Computed values

At the PET-OMat-S (machine-learned potential) level, a neutral vacant carbon site in hexagonal TiNbCSn [P6̄m2, No. 187] (32-atom supercell, elemental reference states) shows an E_form of 2.7 eV.